| compound | symmetry | case | functional | remark | result |
|---|---|---|---|---|---|
| an O vacancy near the interface of amorphous HfO2 on amorphous InGa3Zn2O8 | - | 2.6 Å into the amorphous InGa3Zn2O8 from interface 2, total charge 0, reaction: the O vacancy + H2 → 2 H on its cations | r2SCAN+rVV10 | one path at one site in one model; the H2 is bound to the site; not checked against measurements | forward energy barrier 0.38 eV; reverse barrier 1.17 eV; reaction energy -0.78 eV |
| beta-Si3N4 | P6_3/m | Hf incorporated on the Si sublattice (HfSi), charge -1, spin 1/2, about Cs symmetry, nucleus: Si with 4 N at 1.67 to 1.77 Å, 2.95 Å from the atom with the most spin | r2SCAN on HSE06 geometries | - | spin-up minus spin-down electron count in the atom's Voronoi cell 0.011 electrons |